Calculated properties

With PBEsol, we obtain for Sb4SeS3I4 in Pm an average bond length from S to its 3 closest atoms of 2.625 Å and an average bond length from Se to its 3 closest atoms of 2.744 Å.

Calculations on Sc2AlN3 in C2/m with LDA (remark: doubtful: the gap is so narrow that the bands may be inverted) yield an electron band mass of 0.27 m_0.

Calculations on the neutral V_Al defect in ScInAlN₃ in P3m1 (24-atom cell) with PBEsol (remark: doubtful: the moment doesn't fit the electron count, so bands are partly filled on this k-mesh) yield a net spin magnetization integrated over the cell of 1.25 Bohr magnetons and a maximum site-projected spin moment of 0.259 Bohr magnetons.

Calculations on I substituting for Se in ScSe in I4/mmm (under -1.6% of biaxial strain in the (001) plane, 1 in 16) with r²SCAN yield an electronic density of states near the Fermi level (within about 0.4 eV) of 0.588 states/eV per atom.